r2SCAN gives the C_Si-V_Si complex in diamond cubic silicon (charge -2) (remark: such values missed their lab check; the ground state's spin is unsure; one k-point can split like atoms by about 0.3 eV; the frozen core may make Si's shifts 10 to 20% too large) an initial-state Si 2p binding-energy shift from the perfect crystal (one atom 3.9 Å from the defect's centre, the 3rd highest in value of 3 sorts there) of -0.52 eV, an initial-state Si 2p binding-energy shift from the perfect crystal (one atom 3.9 Å from the defect's centre, the 2nd highest in value of 3 sorts there) of -0.40 eV, an initial-state Si 2p binding-energy shift from the perfect crystal (one atom 3.9 Å from the defect's centre, the highest in value of 3 sorts there) of -0.27 eV, an initial-state Si 2p binding-energy shift from the perfect crystal (mean over 2 atoms 4.1 Å from the defect's centre) of -0.68 eV, an initial-state Si 2p binding-energy shift from the perfect crystal (mean over 3 atoms 4.6 Å from the defect's centre) of -0.67 eV and an initial-state Si 2p binding-energy shift from the perfect crystal (one atom 5.0 Å from the defect's centre) of -0.58 eV.
r2SCAN gives F on O's site next to S on O's site in alpha-quartz SiO2 (P3221) (charge -1) (remark: such values missed their lab check; the frozen core may make Si's shifts 10 to 20% too large) an initial-state Si 2p binding-energy shift from the perfect crystal (one atom 0.4 Å from the defect's centre) of -1.25 eV, an initial-state Si 2p binding-energy shift from the perfect crystal (one atom 2.1 Å from the defect's centre) of -1.36 eV, an initial-state Si 2p binding-energy shift from the perfect crystal (one atom 3.2 Å from the defect's centre) of -0.99 eV, an initial-state Si 2p binding-energy shift from the perfect crystal (one atom 3.6 Å from the defect's centre) of -1.15 eV, an initial-state Si 2p binding-energy shift from the perfect crystal (one atom 4.0 Å from the defect's centre) of -0.69 eV and an initial-state Si 2p binding-energy shift from the perfect crystal (one atom 4.5 Å from the defect's centre) of -0.57 eV.
r2SCAN predicts that the Mg_Si-V_N complex in beta-silicon nitride (P6_3/m) (charge +1, on the N site with 3 Si at 1.73 Å) (remark: such values missed their lab check; the frozen core may make Si's shifts 10 to 20% too large) has an initial-state Si 2p binding-energy shift from the perfect crystal (mean over 2 atoms 3.0 Å from the defect's centre, the lower in value of 2 sorts there) of -0.20 eV and an initial-state Si 2p binding-energy shift from the perfect crystal (mean over 2 atoms 3.0 Å from the defect's centre, the higher in value of 2 sorts there) of 1.52 eV.
r2SCAN gives As on Si's site next to interstitial O in 4H-SiC (P63mc) (4H polytype, charge +1, on the Si site with 4 C at 1.88 to 1.89 Å and the C site with 4 Si at 1.88 to 1.90 Å) (remark: such values missed their lab check) an initial-state Si 2p binding-energy shift from the perfect crystal (one atom 3.5 Å from the defect's centre, the lower in value of 2 sorts there) of 0.36 eV, an initial-state Si 2p binding-energy shift from the perfect crystal (one atom 3.5 Å from the defect's centre, the higher in value of 2 sorts there) of 0.48 eV, an initial-state C 1s binding-energy shift from the perfect crystal (one atom 3.6 Å from the defect's centre) of 0.33 eV, an initial-state C 1s binding-energy shift from the perfect crystal (one atom 3.7 Å from the defect's centre) of 0.39 eV and an initial-state Si 2p binding-energy shift from the perfect crystal (one atom 4.1 Å from the defect's centre) of 0.33 eV.